First-principles data

At the transition-state theory on r2SCAN+rVV10 level, an Y monomer on Ru(0001) (remark: this method missed its lab check on barriers; the program warned about an electronic state) shows a hopping rate per path in the easiest direction at 25 °C of 8.2e+08 s⁻¹, a hopping rate per path in the easiest direction at 100 °C of 3.9e+09 s⁻¹, a hopping rate per path in the easiest direction at 250 °C of 2.3e+10 s⁻¹ and a hopping rate per path in the easiest direction at 400 °C of 6.1e+10 s⁻¹.